| Compound | Symmetry | Method | Long-wave birefringence by independent particles | Long-wave refractive index by independent particles |
|---|---|---|---|---|
| BaCdSbH | Pmn21 | r²SCAN with independent particles and r²SCAN's gap, at long wavelengths | 0.518 | 3.21 |
| LiS₂Sb | C2/c | r²SCAN+rVV10 with independent particles and HSE06's gap, at long wavelengths | 0.478 | 3.29 |